{"formula": "La2PdGa7", "sg": "P4mm", "case": "(001) face, top layer a half layer of La, then Ga", "xc": "r2SCAN", "work function [eV]": 2.9}